Calculated properties

At the DFT (r2SCAN) level, Pd2Pt3Ga in C2/m shows an E_form of -0.27 eV/atom.
At the DFT (r2SCAN) level, La2FeC4 in Ibam shows a DOS at E_F of 0.39 per eV per atom.